Calculated properties

Crystal & Space group & System & Functional & Result & observed \\
\hline
CdI2 & - & sheet & MACE-MPA-0 (machine-learned potential) & energy of formation -0.76 eV per atom & - \\
2H-silicon & - & - & r2SCAN & calculated smallest direct gap 1.362 eV & Si (Fd-3m): smallest direct gap 3.37 eV (298 K) \\
cubic Ti$_3$Ge & Pm$\bar{3}$n, no. 223 & - & PET-OMat-S (machine-learned potential) & bulk modulus 115 GPa & - \\
monoclinic PdPt$_3$GeSi$_3$ & Pm, no. 6 & [010] axis strained uniaxially by +1% & r2SCAN & volume 15.4 Å³ per atom & - \\